According to rev-vdW-DF2 with spin-orbit coupling, 4-layer GaS in the AbbA-BaaB-AbbA-BaaB stacking order (stacking sequence read from the bottom up, capital letters denote anions) (remark: not checked against measurements) has an average electrostatic potential at the atoms of layer 2 relative to those of layer 1 (layers numbered from the bottom) of 7.9 mV, an average electrostatic potential at the atoms of layer 3 relative to those of layer 2 (layers numbered from the bottom) of 0.0 mV and an average electrostatic potential at the atoms of layer 4 relative to those of layer 3 (layers numbered from the bottom) of -7.9 mV.